Q: What does DFT (r2SCAN) give for a Zn atom (bonded to 4 O; 3.55 Å from the defect) at an O vacancy holding two H (charge +2; as one H on metal and a hydroxyl; the missing O was bonded to 2 In and 1 Ga; nearest metals Ga at 1.8 Å, In at 2.4 Å, Zn at 2.9 Å, In at 3.0 Å and In at 3.7 Å) in InGaZnO4 quenched into the amorphous state at 270 K ps⁻¹ (remark: not checked against measurements; a learned potential made the glass; without the cell's charged background, about 0.2 eV higher per unit of positive charge; with the core hole its sign may differ)?
A: The initial-state contribution to the Zn 1s binding energy shift from the average over Zn atoms in the defect-free film is 0.43 eV and the initial-state Zn 1s core-level binding energy shift relative to the same atom in the defect-free structure is 0.26 eV.

Q: What does DFT (r2SCAN) give for a Zn atom (bonded to 4 O; 3.90 Å from the defect) at an O vacancy holding one H (charge +1; as H on metal; the missing O was bonded to 1 In and 3 Zn; nearest metals Zn at 1.9 Å, Zn at 2.0 Å, In at 2.4 Å, Zn at 2.8 Å and Zn at 3.1 Å) in amorphous In-Zn oxide (In:Zn = 1:5) (remark: not checked against measurements; a learned potential made the glass; without the cell's charged background, about 0.2 eV higher per unit of positive charge; with the core hole its sign may differ)?
A: The initial-state contribution to the Zn 1s binding energy shift from the average over Zn atoms in the defect-free film is -0.10 eV and the initial-state Zn 1s core-level binding energy shift relative to the same atom in the defect-free structure is -0.01 eV.

Task: estimate the DFT (r2SCAN) result for a Zn atom (bonded to 4 O; 3.55 Å from the defect) at an O vacancy holding two H (charge 0; as two H on metals; the missing O was bonded to 2 In and 2 Ga; nearest metals Ga at 1.7 Å, Ga at 2.2 Å, In at 2.4 Å, In at 2.4 Å and Zn at 3.6 Å) in amorphous In-Ga-Zn-O (In:Ga:Zn = 4:2:3) (remark: not checked against measurements; a learned potential made the glass; with the core hole its sign may differ).
Answer: initial-state contribution to the Zn 1s binding energy shift from the average over Zn atoms in the defect-free film 0.01 eV and initial-state Zn 1s core-level binding energy shift relative to the same atom in the defect-free structure 0.06 eV

Task: estimate the DFT (r2SCAN) result for a Zn atom (bonded to 4 O; 2.64 Å from the defect) at interstitial H (charge +1; as a hydroxyl; nearest metals Zn at 2.3 Å, Zn at 2.4 Å, Zn at 2.4 Å, In at 2.5 Å and Zn at 2.6 Å) in amorphous In-Ga-Zn oxide (In:Ga:Zn = 1:1:4) (remark: not checked against measurements; a learned potential made the glass; includes a lasting rearrangement of the glass; without the cell's charged background, about 0.2 eV higher per unit of positive charge; with the core hole its sign may differ).
Answer: initial-state contribution to the Zn 1s binding energy shift from the average over Zn atoms in the defect-free film 0.03 eV and initial-state Zn 1s core-level binding energy shift relative to the same atom in the defect-free structure 0.11 eV

Task: estimate the DFT (r2SCAN) result for a Zn atom (bonded to 4 O; 3.97 Å from the defect) at interstitial H (charge -1; as H on metal; nearest metals Zn at 1.6 Å, Zn at 1.8 Å, Zn at 1.8 Å, Zn at 2.5 Å and Zn at 3.3 Å) in non-crystalline In-Zn oxide of metal composition In:Zn = 1:3 (remark: not checked against measurements; a learned potential made the glass; usually not the lowest form at this charge; without the cell's charged background, about 0.2 eV higher per unit of positive charge; with the core hole its sign may differ).
Answer: initial-state contribution to the Zn 1s binding energy shift from the average over Zn atoms in the defect-free film 0.19 eV and initial-state Zn 1s core-level binding energy shift relative to the same atom in the defect-free structure 0.03 eV

Q: What does DFT (r2SCAN) give for a Zn atom (bonded to 4 O; 2.61 Å from the defect) at an O vacancy holding one H (charge -1; as H on metal; the missing O was bonded to 1 Ga and 2 Zn; nearest metals Ga at 1.5 Å, Zn at 1.7 Å, Zn at 1.8 Å, Zn at 2.7 Å and Ga at 3.3 Å) in amorphous In-Ga-Zn-O (In:Ga:Zn = 1:3:6) (remark: not checked against measurements; a learned potential made the glass; metals trap two of the electrons, and in HSE06 such forms are almost never as stable as charge +1; without the cell's charged background, about 0.2 eV higher per unit of positive charge; with the core hole its sign may differ)?
A: The initial-state contribution to the Zn 1s binding energy shift from the average over Zn atoms in the defect-free film is -0.15 eV and the initial-state Zn 1s core-level binding energy shift relative to the same atom in the defect-free structure is -0.29 eV.

Task: estimate the DFT (r2SCAN) result for a Zn atom (bonded to 4 O; 3.67 Å from the defect) at an O vacancy holding two H (charge 0; as two H on metals; the missing O was bonded to 1 In, 1 Ga and 1 Zn; nearest metals Zn at 1.5 Å, Ga at 2.0 Å, In at 2.2 Å, Ga at 2.8 Å and Zn at 3.7 Å) in amorphous In-Ga-Zn-O (In:Ga:Zn = 2:1:1) (remark: not checked against measurements; a learned potential made the glass; with the core hole its sign may differ).
Answer: initial-state contribution to the Zn 1s binding energy shift from the average over Zn atoms in the defect-free film -0.22 eV and initial-state Zn 1s core-level binding energy shift relative to the same atom in the defect-free structure -0.06 eV

Task: estimate the DFT (r2SCAN) result for a Zn atom (bonded to 4 O; 3.42 Å from the defect) at an O vacancy (charge 0; the missing O was bonded to 2 Ga and 1 Zn; nearest metals Ga at 1.4 Å, Ga at 1.4 Å, Zn at 2.1 Å, In at 3.1 Å and Zn at 3.2 Å) in amorphous In-Ga-Zn oxide (In:Ga:Zn = 1:1:2) (remark: not checked against measurements; a learned potential made the glass; with the core hole its sign may differ).
Answer: initial-state contribution to the Zn 1s binding energy shift from the average over Zn atoms in the defect-free film -0.04 eV and initial-state Zn 1s core-level binding energy shift relative to the same atom in the defect-free structure -0.02 eV

Q: What does DFT (r2SCAN) give for a Zn atom (neighbours O at 1.84, 1.87 and 1.91 Å; nearest metal Zn at 3.02 Å; 3.52 Å from the defect) at interstitial H (charge +1; as a hydroxyl; nearest metals Zn at 2.3 Å, Zn at 2.5 Å, In at 2.6 Å, Zn at 2.9 Å and In at 2.9 Å) in non-crystalline In-Zn oxide of metal composition In:Zn = 1:1 (remark: not checked against measurements; a learned potential made the glass; without the cell's charged background, about 0.2 eV higher per unit of positive charge; with the core hole its sign may differ)?
A: The initial-state contribution to the Zn 1s binding energy shift from the average over Zn atoms in the defect-free film is 0.72 eV and the initial-state Zn 1s core-level binding energy shift relative to the same atom in the defect-free structure is 0.38 eV.

Q: What does DFT (r2SCAN) give for a Zn atom (bonded to 4 O; 3.23 Å from the defect) at an O vacancy (charge +2; the missing O was bonded to 3 In and 1 Zn; nearest metals In at 2.1 Å, In at 2.2 Å, Zn at 2.3 Å, In at 2.7 Å and Zn at 3.2 Å) in non-crystalline In-Zn oxide of metal composition In:Zn = 2:1 (remark: not checked against measurements; a learned potential made the glass; includes a lasting rearrangement of the glass; without the cell's charged background, about 0.2 eV higher per unit of positive charge; with the core hole its sign may differ)?
A: The initial-state contribution to the Zn 1s binding energy shift from the average over Zn atoms in the defect-free film is 0.38 eV and the initial-state Zn 1s core-level binding energy shift relative to the same atom in the defect-free structure is 0.46 eV.

Task: estimate the DFT (r2SCAN) result for a Zn atom (bonded to 4 O; to 5 O without the defect; 1.90 Å from the defect) at an O vacancy (charge 0; the missing O was bonded to 1 In, 1 Ga and 2 Zn; nearest metals Ga at 1.7 Å, In at 1.8 Å, Zn at 1.9 Å, Zn at 2.8 Å and Zn at 2.9 Å) in amorphous In-Ga-Zn-O (In:Ga:Zn = 5:1:6) (remark: not checked against measurements; a learned potential made the glass; with the core hole its sign may differ).
Answer: initial-state contribution to the Zn 1s binding energy shift from the average over Zn atoms in the defect-free film 0.62 eV and initial-state Zn 1s core-level binding energy shift relative to the same atom in the defect-free structure 0.61 eV

Task: estimate the DFT (r2SCAN) result for a Zn atom (bonded to 4 O; 2.88 Å from the defect) at an O vacancy holding two H (charge 0; as two H on metals; the missing O was bonded to 1 In, 1 Ga and 2 Zn; nearest metals Zn at 2.0 Å, Zn at 2.0 Å, Ga at 2.5 Å, In at 2.8 Å and Zn at 3.1 Å) in amorphous In-Ga-Zn oxide (In:Ga:Zn = 2:1:2) (remark: not checked against measurements; a learned potential made the glass; includes a lasting rearrangement of the glass; with the core hole its sign may differ).
Answer: initial-state contribution to the Zn 1s binding energy shift from the average over Zn atoms in the defect-free film -0.24 eV and initial-state Zn 1s core-level binding energy shift relative to the same atom in the defect-free structure -0.18 eV